Calculated properties

compound; symmetry; functional; result
Ru2Cu4Si; Cm, no. 8; DFT (r2SCAN); "mass density 9.46 g/cc; E_hull (compound itself excluded from the hull) 60 meV per atom; energy of cohesion 4.82 eV per atom; N(E_F) 0.37 per eV per atom"
CuAlSn2; P-1, no. 2; DFT (r2SCAN); "mass density 5.50 g/cc; E_hull (compound itself excluded from the hull) 98 meV per atom; energy of cohesion 3.52 eV per atom; N(E_F) 0.19 per eV per atom"
BaSn2; R-3m, no. 166; DFT (r2SCAN); "mass density 5.45 g/cc; E_hull (compound itself excluded from the hull) 63 meV per atom; energy of cohesion 3.49 eV per atom; N(E_F) 0.11 per eV per atom"
CuNiCoFeO4; P2/c, no. 13; r2SCAN+U; "mass density 5.99 g/cc; E_hull (compound itself excluded from the hull) 30 meV per atom"
Co2Sb2O5; Pbam, no. 55; r2SCAN+U+rVV10; "mass density 5.93 g/cc; E_hull (compound itself excluded from the hull) 131 meV per atom"
Ca2WAl; P6_3/m, no. 176; DFT (r2SCAN); "mass density 4.93 g/cc; E_hull (compound itself excluded from the hull) 348 meV per atom; energy of cohesion 3.74 eV per atom; N(E_F) 0.60 per eV per atom"
ErMnSi; Pnma; DFT (r2SCAN); "mass density 7.49 g/cc; E_hull (compound itself excluded from the hull) -8 meV per atom; N(E_F) 0.76 per eV per atom"
CoAlB; Pnma, no. 62; DFT (r2SCAN); "mass density 5.57 g/cc; E_hull (compound itself excluded from the hull) 70 meV per atom; energy of cohesion 5.13 eV per atom; N(E_F) 0.38 per eV per atom"
Ca2RuO5; Pna2_1, no. 33; DFT (r2SCAN); "mass density 4.39 g/cc; E_hull (compound itself excluded from the hull) 64 meV per atom; energy of cohesion 5.23 eV per atom"
HfSn3; Pmma; DFT (r2SCAN); "mass density 8.59 g/cc; E_hull (compound itself excluded from the hull) 37 meV per atom; energy of cohesion 4.20 eV per atom; N(E_F) 0.31 per eV per atom"
Nd2TiVO6; P2/c, no. 13; DFT (r2SCAN); "mass density 6.67 g/cc; E_hull (compound itself excluded from the hull) 17 meV per atom"
B5O3N3; Pmmn, no. 59; DFT (r2SCAN); "mass density 2.28 g/cc; E_hull (compound itself excluded from the hull) 34 meV per atom; energy of cohesion 6.77 eV per atom"